Formula & Symmetry & Case & Theory & Result \\
\hline
Pt3Cr & I4/mmm & on the lattice of CrAu3 & PBEsol & mean NN distance 2.824 angstrom; average Pt-site bond length (12 nearest neighbors) 2.852 angstrom \\
Ca3NiTiO6 & R-3c & on the lattice of Ca3NiMnO6 & r2SCAN & mean NN distance 2.059 angstrom; average Ti-site bond length (6 nearest neighbors) 1.944 angstrom \\
Ga2Y2ScN5 & Imm2 & on the lattice of ScIn2Ga2N5 & PBEsol & mean NN distance 2.024 angstrom; average Y-site bond length (4 nearest neighbors) 2.176 angstrom \\
GeSn3S6Te2 & P3m1 & +1.12% shear strain between [11-20] and [1-100] & r²SCAN+D3(BJ) & mean NN distance 2.600 angstrom; shortest bond length from Ge to its first coordination sphere 2.478 angstrom; longest Ge bond length in the first coordination shell 2.517 angstrom \\